First-principles data

compound; case; theory; remark; Al 2p3/2 core-level shift with respect to the substrate line [eV]
a-Al2O3 (7.2 OH/nm²); Al atom (bonded to 3 C, and to O of the surface) of intact adsorbed AlMe3, areal coverage of 0.90 per square nanometer; HSE06 ΔSCF on r²SCAN+rVV10 geometries; "its lab check passed, but had no case like this; one small patch, and a learned potential made the glass; the surface is metastable, as it has a lower form; at best metastable, as a reacted form is lower; a bond of the surface opens"; -2.24